DFT results

Calculations on a regular O atom near the interface of amorphous SiO2 on rutile SnO2(101) (5.8 Å into the amorphous SiO2 from interface 1, total charge +1, reaction: O-H → H on another O, sought towards the channel's middle) with HSE06 + transition-state theory with a kT/h prefactor (remark: one path at one site in one model; not checked against measurements) yield a log10 of the zero-point-energy-corrected forward reaction frequency in Hz (s⁻¹) at 125 °C of 7.6, a log10 of the zero-point-energy-corrected forward reaction frequency in Hz (s⁻¹) at 400 °C of 10.0, a log10 kr (s⁻¹, ZPE-corrected, T = 125 °C) of 1.2 and a log10 kr (s⁻¹, ZPE-corrected, T = 400 °C) of 6.2.